First-principles data

Task: estimate the LDA result for the perovskite phase of CaZrO3 (P21/m film in (001) orientation, strained +2% along both in-plane directions, a ≤ b in the pseudocubic basis) (remark: the same calculation in PBEsol on the r2SCAN+rVV10 structure missed its lab check).
Answer: a-axis high-frequency permittivity ε_∞ 4.71, ε_∞ along b 4.65 and optical permittivity ε_∞ along c 4.69

Task: estimate the PBEsol on r2SCAN+rVV10 geometries result for a perovskite cell of 8 BaTiO3 units with 4 of its titanium atoms replaced by hafnium (one SQS supercell, zero stress, Cc symmetry, a_pc ≤ b_pc ≤ c_pc) (remark: this method missed its lab check).
Answer: a-axis high-frequency permittivity ε_∞ 5.27, ε_∞ along b 5.24 and optical permittivity ε_∞ along c 5.24